Computed values

Bi2RuFeO6 (P4/mmm) | HSE06 | largest spin moment on one atom 3.927 μB
BiMn2ScO6 (R3), (0001) in-plane biaxial strain of -2.4%, no out-of-plane cell relaxation | LDA | largest spin moment on one atom 4.208 μB
MgMnW2O8 (C2/m) | r²SCAN | largest spin moment on one atom 4.530 μB
Mn2Os5B4 (Pbam) | GGA-PBE | largest spin moment on one atom 3.500 μB
NaCl-type MnTe | HSE06 (remark: not the ground state) | largest spin moment on one atom 4.527 μB [lab value: MnTe (NiAs type, P63/mmc): ordered moment 5 μB (for Mn)]
Cd2CrP2O9 (Cc) | PBE+U | largest spin moment on one atom 2.180 μB
Y10FeIn3 (P63/mmc) | GGA-PBE | largest spin moment on one atom 0.000 μB
VSeTe, sheet, +3% uniaxial strain along a shortest lattice vector | GGA-PBE | largest spin moment on one atom 1.077 μB | energy relative to the unstrained cell 5.791 meV/atom | uniaxial stress, positive in tension 1.762 N/m
Rb3CoNiO4 (Cmcm) | PBE+U | largest spin moment on one atom 1.790 μB
Bi2FeAlO6 (R3), under uniaxial strain of -1% in the [0001] direction | GGA-PBEsol (remark: not the ground state) | largest spin moment on one atom 3.950 μB | energy relative to the unstrained cell 0.687 meV/atom | uniaxial stress, positive in tension -1.572 GPa
La2FeAlO6 (Fm-3m) | HSE06 | largest spin moment on one atom 2.909 μB
MnV2P2O10 (Fdd2) | r²SCAN | largest spin moment on one atom 4.650 μB
Fe3Co2Pd2 (R3m), under uniaxial strain of -3.6% in the [0001] direction | LDA | largest spin moment on one atom 2.504 μB | uniaxial stress, positive in tension -10.76 GPa
La2ScFeO6 (P4/mmm) | GGA-PBE (remark: doubtful) | largest spin moment on one atom 2.176 μB
FeSbS4 (Cmmm) | LDA | largest spin moment on one atom 1.748 μB
Mn3P4O6F6 (I-43m) | PBE+U | largest spin moment on one atom 4.660 μB